Simulation summary

We ran r2SCAN on Cu2HgSnS4 in I-4 and found that its atomic volume is 21.3 Å3/atom.